Calculated properties

According to SOGGA, a (010)-cut slab of Ba3Cu2O5 (film thickness ~8 Å, plane indexed on the ordered lattice) has an electronic DOS in a window of about ±0.2 eV centered on the Fermi energy of 0.704 states/eV per atom.
At the MACE-MPA-0 (machine-learned potential) level, Ni2Cu3Al2In3 (Cm) shows a G_VRH of 42.87 GPa, a Young's modulus E in the Hill approximation of 112.0 GPa, a highest zone-center phonon frequency of the computed cell of 330.0 cm^-1, a mixing energy relative to Ni2Cu3Al5 and Ni2Cu3In5 in the Cm structure of 29.67 meV per atom, a Poisson's ratio from the Hill-averaged bulk and shear moduli of 0.306 and a polycrystalline longitudinal sound velocity of 4.529 km/s.